r2SCAN+rVV10 gives PbSiAsO6 (space group P312) a formation energy of -1.85 eV/atom.

DFT-r2SCAN gives Mn3NiN4 (space group Pm-3m) a formation energy of -0.36 eV/atom.

DFT-r2SCAN predicts that NdTh2As4 (space group I-42d) has a formation energy of -1.49 eV/atom.

r2SCAN+rVV10 predicts that TlSbSeS (space group P-1) has a formation energy of -0.39 eV/atom.